DFT results

Crystal	Case	Theory	Remark	Log10 of the equilibrium fractional coverage by the intact molecule, ignoring reactions (250 °C)
alpha-cristobalite SiO2(101) with 4.9 surface OCH3 sites/nm²	(dimethylamino)trimethylsilane adsorbed, 1.63 nm² slab cell, gas phase at 10 Pa	transition-state theory on ωB97M-V//r²SCAN+rVV10	not checked against measurements; a lower, reacted state exists	-9.1
bare W(110)	(cyclopentadienyl)tris(dimethylamido)hafnium adsorbed on a full inhibitor layer of N,N-dimethylaniline (bound by PhNMe2 → C8H10N* + ½ H2; 2.0 per nm²), less one molecule per cell,, 1.48 nm² cell, gas at 10 Pa	transition-state theory on r²SCAN+rVV10	not checked against measurements; with estimated vibrations	0.0